bare hexagonal La2O3(0001), Mo atom (in F5Mo; bonded to 5 F, and to O of the surface) of reacted MoF6 (split into F5MoO (with O from the slab, on La) and F (on La)), coverage 0.83 per nm² by r2SCAN on r2SCAN+rVV10 geometries (remark: other products may be lower) => ground-state q_Bader(Mo) 3.01 e
Mo(110)–amorphous Al2O3–Mo(110) junction with O added at an areal density of 6.2 nm⁻², Mo atom (bonded to 1 O at 2.10 Å, 1 C at 2.28 Å and 8 Mo at 2.61 to 3.26 Å; bonded to the added C; in the electrode's outer plane) at C on O's site (0.9 Å outside the electrode's outer plane) in a stack by r²SCAN (remark: one small model of the interface; the stack has a lower, rebuilt form; includes a wider rearrangement of the stack; atoms move off their sites) => q_Bader(Mo) in the ground state 0.53 e